First-principles data

the reaction AlCl3* → AlCl2* + Cl* on Al/Sc-terminated Al3Sc(111) by optB88-vdW//rev-vdW-DF2 (remark: this method puts whole depositions too far uphill) => ΔrE for separately adsorbed species -0.21 eV
SiI2OCH(CH2N(CH3)2)(CH3)* → SiIOCH(CH2N(CH3)2)(CH3)* + I* on the Si-terminated NiSi2(111) surface by rev-vdW-DF2 (remark: not checked against measurements) => ΔrE for separately adsorbed species 0.02 eV
surface decomposition of Al(CH3)ClF* to Al(CH3)Cl* + F* on the Al termination of Al3Ti(110) by rev-vdW-DF2 (remark: this method puts whole depositions too far uphill) => ΔrE for separately adsorbed species 0.43 eV
dissociation of adsorbed CH3N(CH)CH2 into adsorbed CH3N(CH)CH and H on Ir(111) by RPBE//rev-vdW-DF2 (remark: not checked against measurements) => ΔrE for separately adsorbed species -0.36 eV
dissociation of adsorbed H2 into 2 adsorbed H atoms on Ru(0001) at a H precoverage of 13.8 nm⁻², slab cell with a surface area of 1.02 nm² by rev-vdW-DF2 (remark: not checked against measurements) => ΔrE for separately adsorbed species -0.77 eV
the reaction Ti(N(CH3)2)3(NH2)(Cp)* → Ti(N(CH3)2)3(Cp)* + NH2* on N/Ti-terminated TiN(100) by optB88-vdW//rev-vdW-DF2 (remark: this method puts whole depositions too far uphill) => ΔrE for separately adsorbed species 0.40 eV
reaction acac* → CH3C(O)CHC(CH2)O* + H* on Al-terminated θ-CuAl2(001), acac: acetylacetonate by RPBE//rev-vdW-DF2 (remark: not checked against measurements; the surface itself rearranges) => ΔrE for separately adsorbed species 0.06 eV
the reaction CHCHCHC* + O* → CCHCHC* + OH* on Rh(211) by r²SCAN+rVV10//rev-vdW-DF2 (remark: not checked against measurements; the slab's lower magnetic state isn't used) => ΔrE for separately adsorbed species -0.34 eV
surface dissociation step CH3CHC* + * → CH3CC* + H* on Al/Co-terminated CoAl(110) by rev-vdW-DF2 (remark: not checked against measurements) => ΔrE for separately adsorbed species -0.17 eV
clean InN (10-10), reaction Ga (adatom) + In (top layer) → Ga (top layer) + In (adatom) (an adatom's exchange into the top layer), in-plane supercell area 1.61 nm² by rev-vdW-DF2//r²SCAN+rVV10 (remark: not checked against measurements) => net energy change on reaction, ΔE -0.91 eV, ΔE to the best-site product found -1.18 eV
the reaction CH3F* → CH3* + F* on W(110) by RPBE//rev-vdW-DF2 (remark: not checked against measurements) => ΔrE for separately adsorbed species -1.87 eV
amorphous SiCN:H with a hydrogen content of 21 at.% (simulation cell Si46N32C26H28), reaction Si-N + H2O → Si-OH + H-N of one molecule with one Si-N bond, cleavage of one typical 1.79 Å bond between the attacked Si (bonded to 3 N, 1 C) and N (bonded to 3 Si, at 116° and 120° to the cleaved bond) by PBE0-D3(BJ) on r²SCAN+rVV10 geometries (remark: the same calculation in r2SCAN+rVV10 missed its lab check on reaction energies; the glass is a bond-switching model; this glass's gap and easiest reactions may be those of defects; the attacked bond doesn't fully break) => energy of the product minus that of the free molecule plus the empty glass 0.43 eV
amorphous Al2O3 with 7.2 OH per nm², reaction CoCp(CO)2 → Co(C5H5)(CO)* + CO (CoCp(CO)2 = dicarbonyl(cyclopentadienyl)cobalt), 1.11 nm² cell by rev-vdW-DF2//r²SCAN+rVV10 (remark: not checked against measurements; one patch of a glass that a learned potential made; the slab has a lower form) => energy of the adsorbed products relative to the separated reactants 0.62 eV, ΔE, separated reactants → separated products 0.86 eV, reaction energy for desorption of the gaseous product 0.24 eV
Si(100)-(2×1), with one Cl on each dimer atom, etch step (*Ge)SiCl3 + Cl2(g) → *GeCl + SiCl4(g) (Cl2 breaking the last Si-Ge back bond; once the site has reacted with 2 Cl2; Ge in place of three of the site's Si neighbours), 1.18 nm² cell by RPBE//r²SCAN+rVV10 (remark: not checked against measurements; includes the strain of a crowded layer) => E_rxn, isolated reactants to isolated products -4.79 eV
surface reaction Mo(CH2CHCHCH2)(ads) + O(ads) → Mo(CH2CHCCH2)(ads) + OH(ads) on Mo(110) by optB88-vdW//rev-vdW-DF2 (remark: this method puts whole depositions too far uphill; a bond is so stretched that an adsorbate may be little more than its pieces) => ΔrE for separately adsorbed species 0.98 eV
bare Cu(111), reaction aniline → NHPh* + H* (by N-H scission), 0.88 nm² cell by RPBE//r²SCAN+rVV10 (remark: not checked against measurements) => ΔE_rxn (separated reactants → adsorbed products, surface annealed) 1.33 eV